With PBEsol, we obtain for CsTlSiCl5Br in Imm2 an effective mass of electrons of 0.54 m0.

With SOGGA, we obtain for tetragonal yttrium niobate in No. 141 an effective mass of electrons of 0.99 m0.

Calculations on trigonal MgZn7S2O6 in No. 156 with r2SCAN yield an effective mass of electrons of 0.22 m0.

Calculations on monoclinic MgVO2 in No. 12 with r2SCAN yield an effective mass of electrons of 1.21 m0.

Calculations on monoclinic Ta2S5 in No. 15 with r²SCAN+D3(BJ)-ATM yield an effective mass of electrons of 0.28 m0.

Calculations on BeCdSi2As4 in I-4 with r2SCAN yield an effective mass of electrons of 0.26 m0.

Calculations on Mg2BeHgZn2Te6 in C2 with PBEsol yield an effective mass of electrons of 0.12 m0.

Calculations on monoclinic La2YF3At6 in No. 8 with HSE06+D3(BJ) (remark: doubtful) yield an effective mass of electrons of 0.48 m0.

With MS1, we obtain for monoclinic Ba2SnF8 in No. 12 an effective mass of electrons of 0.81 m0.

Calculations on hexagonal KLiS in No. 187 with BLYP yield an effective mass of electrons of 0.35 m0.

Calculations on rhombohedral K3TeO3F3 in No. 146 with r²SCAN+D4 yield an effective mass of electrons of 0.76 m0.

With WC, we obtain for BaCaO2 in P63/mmc an effective mass of electrons of 0.71 m0.

With r2SCAN, we obtain for cubic ZrIrBi in No. 216 an effective mass of electrons of 0.08 m0.

With PBEsol, we obtain for monoclinic NaAgF2 in No. 11 an effective mass of electrons of 0.58 m0.

Calculations on CdHg5S2Se4 in P1 with HSE06 (remark: doubtful: the gap is so narrow that the bands may be inverted) yield an effective mass of electrons of 0.03 m0.

With r²SCAN+D3(BJ), we obtain for monoclinic ScBi3Se4Te2 in No. 8 an effective mass of electrons of 0.30 m0.

With HSE06+D3(BJ), we obtain for HfPt2S6 in C2/m an effective mass of electrons of 0.73 m0.

Calculations on Cs2GeP2 in Ibam with r²SCAN+SOC yield an effective mass of electrons of 0.88 m0.

With r²SCAN+rVV10, we obtain for monoclinic PbAtI in No. 8 an effective mass of electrons of 0.28 m0.

Calculations on tetragonal Ba2Mg2As2O in No. 139 with r2SCAN yield an effective mass of electrons of 0.22 m0.

Calculations on monoclinic Zn3STe2 in No. 9 with r2SCAN yield an effective mass of electrons of 0.14 m0.

Calculations on monoclinic InGaAl2Sb3As in No. 8 with LDA yield an effective mass of electrons of 0.12 m0.

With r2SCAN, we obtain for tetragonal Ba2HFI2 in No. 115 an effective mass of electrons of 0.53 m0.

With WC, we obtain for rhombohedral NaBiZr2O6 in No. 146 an effective mass of electrons of 0.67 m0.

Calculations on tetragonal Na2LiInI4 in No. 139 with MN15-L yield an effective mass of electrons of 0.28 m0.

Calculations on triclinic NaAlP2SeS5 in No. 1 with rVV10 yield an effective mass of electrons of 0.41 m0.

Calculations on monoclinic Cs6H4IBr in No. 12 with AM05 yield an effective mass of electrons of 0.50 m0.

Calculations on trigonal Pb2MgS2Se in No. 164 with OFR2 yield an effective mass of electrons of 0.27 m0.

Calculations on rhombohedral AuIrS2 in No. 166 with mBJ yield an effective mass of electrons of 0.43 m0.

Calculations on GeBi4STe6 in P-3m1 with r²SCAN+rVV10 yield an effective mass of electrons of 0.26 m0.

Calculations on monoclinic SrOF in No. 12 with PBEsol yield an effective mass of electrons of 1.03 m0.

With LDA, we obtain for tetragonal KNaCs2Se2 in No. 99 an effective mass of electrons of 0.34 m0.